First-principles data

- diamond cubic Si, Fe_{Si} defect, charge -1, spin 5/2, about Td symmetry, nucleus: Si with 4 Si at 2.34 to 2.36 Å, 3.86 Å from the atom with the most spin, mean of 12 alike: HSE06 (remark: the isotropic part lacks core polarization) principal ²⁹Si hyperfine value (smallest in size) -2.93 MHz, principal ²⁹Si hyperfine value (middle in size) -2.98 MHz, principal ²⁹Si hyperfine value (largest in size) -4.97 MHz